boron nitride (space group F-43m), N on the B site, charge +1, spin 1/2, about C3v symmetry, nucleus: B with 4 N at 1.54 to 1.57 Å, 4.22 Å from the atom with the most spin, mean of 3 alike by DD-PBE0 on HSE06 geometries → isotropic ¹¹B hyperfine coupling constant 5.64 MHz, axial part b of the boron-11 hyperfine tensor (where A∥ = a + 2b) 0.91 MHz, CQ(¹¹B) 0.57 MHz, N↑ − N↓ in the atom's Voronoi cell 0.006 electrons
beta-silicon nitride, B–Hf defect pair (B(Si)–Hf(Si)), charge 0, spin 1/2, about Cs symmetry, nucleus: B with 4 N at 1.56 to 1.69 Å, part of the defect, 1.59 Å from the atom with the most spin by r2SCAN on HSE06 geometries (remark: in a test radical the isotropic part was over 25% off the all-electron value) → isotropic ¹¹B hyperfine coupling constant -19.5 MHz, axial part b of the boron-11 hyperfine tensor (where A∥ = a + 2b) 1.74 MHz